Calculated properties

crystal  case  functional  remark  result
Cl_O defect in a-Ga-Zn-O (Ga/Zn = 5/1)  charge +1, as a chloride ion, with Cl bonded to Ga at 2.25 Å, Ga at 2.28 Å  r²SCAN  a learned potential made the glass; a lower form of another sort isn't counted  wavenumber of the highest harmonic normal mode of the defect in a frozen host 342 cm-1; atoms-in-molecules (AIM) charge on that chlorine atom -0.63 e
F_i defect in amorphous In-Zn oxide, cation ratio In:Zn = 1:2  charge -1, as a fluoride ion, with F bonded to In at 2.21 Å, In at 2.23 Å, Zn at 2.33 Å  r²SCAN  a learned potential made the glass  wavenumber of the highest harmonic normal mode of the defect in a frozen host 340 cm-1; atoms-in-molecules (AIM) charge on that fluorine atom -0.81 e
F on O's site in amorphous Ga-Zn oxide (Ga:Zn = 1:5)  charge +1, as a fluoride ion, with F bonded to Zn at 2.04 Å, Zn at 2.13 Å, Zn at 2.15 Å  r²SCAN  a learned potential made the glass  wavenumber of the highest harmonic normal mode of the defect in a frozen host 317 cm-1; atoms-in-molecules (AIM) charge on that fluorine atom -0.79 e
an interstitial O2 molecule in amorphous Ga-Zn oxide (Ga:Zn = 2:1)  charge 0, as a triplet O2 molecule, with O bonded to no metal, and O bonded to no metal  r²SCAN  a learned potential made the glass  wavenumber of the highest harmonic normal mode of the defect in a frozen host 1577 cm-1; mean QTAIM charge of those O atoms -0.04 e